Computed values

an AlB2-type YB2(11-20) slab (slab thickness = 11.5 Å) was studied in r2SCAN+rVV10, where its work function equals 3.03 eV.

A neutral Al antisite on the In site in ordered InGa0.5Al0.5O3 (P-6m2) (30 atoms per supercell, pure elements as reference) was studied in DFT-PBEsol (remark: doubtful: it includes the strain energy of another functional's geometry), where its formation energy equals -2.80 eV.

Within PET-MAD-S 1.6 (machine-learned potential), an YLuSe2F2(11-20) slab (R-3m) (slab thickness = 6.1 Å) is found to have a surface energy of 0.92 J/m².

Within PBE+D3(BJ), a two-dimensional crystal of rhombohedral MoS2 (4-layer) (remark: doubtful) is found to have an electron affinity of 4.17 eV. Measurements on MoS2 (P63/mmc) find an electron affinity of 4 eV.

a Ta2NbC3(10-10) slab (P-3m1) (slab thickness = 5.5 Å) was studied in optB88-vdW, where its density of states within about 0.2 eV of the Fermi level equals 0.376 states/eV per atom.

The (010) surface of Ba3Al2Si2 (Immm) (7.5 Å film) was studied in DFT-r2SCAN, where its work function equals 3.21 eV.

The (11-20) surface of HfWN2 (P-6m2) (8.8 Å film) was studied in DFT-PBEsol, where its surface energy equals 2.65 J/m².

ordered In0.5Ga0.5Se (C2/m) was studied in DFT-PBE, where its mean electron effective mass equals 0.19 electron masses.